Simulation summary

PdCu₂Al (P4/mmm)
functional: MACE-MPA-0 (machine-learned potential)
K_0: 147 GPa

AgHfNbC (P2/m)
functional: optB88-vdW
density of states N(E) averaged over approximately E_F ± 0.2 eV: 0.344 states/eV per atom